Formula	Space group	System	Method	Remark	Result	measured
Y2TlP3	P-6m2, No. 187	-	PBE	doubtful: it includes the strain energy of another functional's geometry	ΔHf -0.77 eV atom⁻¹	-
SnGe	I-4m2, No. 119	-	PBEsol	doubtful: it includes the strain energy of another functional's geometry	ΔHf 0.11 eV atom⁻¹	-
HfReS2Te2	Imm2	+2% biaxial strain in the (001) plane, other dimensions held	PBE	-	mean NN distance 2.554 Å; shortest center-to-vertex distance in the Hf coordination polyhedron 2.441 Å; maximum distance from Hf to its first-shell neighbors 2.481 Å	-
AlB3N2P2	Amm2	-	PET-MAD-S 1.6 (machine-learned potential)	without LO-TO splitting	highest optical phonon frequency at Γ 897 cm⁻¹	-
Cd4Zn3Te7	Imm2, No. 44	-	PBE	-	cell volume per atom 33.2 Å^3/atom	-
Al4As3Sb	R3m, No. 160	ε_biax = -1% in the (0001) plane	PBE	-	softest optical mode frequency at q = 0 (negative if unstable) 47.65 cm⁻¹	-
AlN	-	5 GPa	PBE	-	theoretical band-gap energy 4.40 eV	AlN (wurtzite, P63mc) at ambient pressure: band gap = 6.2 eV (300 K, direct)
Cd4ZnTe5	Imm2, No. 44	-	PET-MAD-S 1.6 (machine-learned potential)	without LO-TO splitting	highest optical phonon frequency at Γ 173 cm⁻¹	-
ZrS2	-	2D slab	PBEsol	without LO-TO splitting	highest optical phonon frequency at Γ 342 cm⁻¹	-
RbBi2	Fd-3m	-	r2SCAN+D3(BJ)	-	cell volume per atom 36.5 Å^3/atom	-
Ta2MoCd	Fm-3m, No. 225	-	PBE	-	ΔHf 0.29 eV atom⁻¹	-
B1 YS	-	-	PBE	-	compression modulus 94 GPa	bulk modulus = 96.95 GPa